Q: What does DFT (PBEsol) give for B4DyIr6Lu [P6/mmm, no. 191] ((1+1) SL)?
A: The E_f is -0.7 eV per atom.

Q: What does r2SCAN meta-GGA give for NbRu4TaTi2 [P4/mmm, no. 123] (remark: doubtful)?
A: The N(E) within ~0.4 eV of EF is 0.750 states/eV per atom.

Task: estimate the DFT (PBEsol) result for rutile titanium dioxide [P42/mnm, no. 136].
Answer: average ε∞ 7.958 and orientationally averaged refractive index in the long-wavelength limit 2.821
Experimentally, it has an electronic permittivity of 7.37 (rutile, weighted mean over directions) and a refractive index of 2.903 (rutile, at 589 nm, higher of two principal indices).

Q: What does PET-OMAD-S+D3(BJ) (machine-learned potential) give for a sheet of MoS2 (two layers, parallel, S over S)?
A: The adhesion energy between the two layers is 0.595 J/m2.

Q: What does DFT (PBEsol) give for FeNi2Pt [Pmm2, no. 25]?
A: The magnetic moment is 1.2 Bohr magnetons per atom.

Q: What does PET-MAD-S 1.6+D3(BJ) (machine-learned potential) give for AgF6Mg2Rb [P4/mmm, no. 123] ((1+1) SL)?
A: The compression modulus is 87 GPa.

Task: estimate the r²SCAN+rVV10 result for an ultrathin sheet of Ga2SeTe (parallel-stacked bilayer, Te on top of Se) (remark: doubtful).
Answer: electron affinity (EA) 4.5 eV

Task: estimate the GLLB-SC result for CuAu-I AlAs2Ga.
Answer: directional harmonic mean hole mass ⟨1/mh*⟩⁻¹ 0.201 m_0

Q: What does SevenNet-l3i5 (machine-learned potential) give for FeCoNi2B4 [Pmm2] (2 + 2 superlattice)?
A: The average volume per atom is 8 A^3/atom.

Task: estimate the DFT (PBEsol) result for BiLiMg [P4/nmm, no. 129].
Answer: N(E) within ~0.4 eV of EF 0.201 states/eV per atom

Task: estimate the PBEsol+D3(BJ) result for an ultrathin sheet of gallium selenide (GaSe) (double layer, 180° relative rotation, Se facing a hollow of the other layer).
Answer: computed E_gap 1.3 eV

Q: What does DFT-LDA give for S4SnV [P2/m, no. 10]?
A: The average volume per atom is 19 A^3/atom.

Q: What does MACE-MPA-0 (machine-learned potential) give for Sc2ZrAs2SeS [Pmmm] (1 + 1 superlattice)?
A: The average volume per atom is 22 A^3/atom.

Q: What does r2SCAN meta-GGA give for GeSiTaW [Pmm2, no. 25] ((1+1) SL)?
A: The N(E) within ~0.4 eV of EF is 0.439 states/eV per atom.

Q: What does AM05 give for As2LiNaSe4 [Cm, no. 8] ((1+1) SL) (remark: doubtful: it includes the strain energy of another functional's geometry)?
A: The E_f is -0.5 eV per atom.

Task: estimate the r2SCAN meta-GGA result for HgZnSeTe [P3m1].
Answer: unit-cell parameter a 4.304 Å, unit-cell parameter c 7.207 Å, D_calc 6.786 g/cm³, avg. NN distance rNN 2.609 Å and average distance d_avg from Te to the 4 nearest atoms 2.747 Å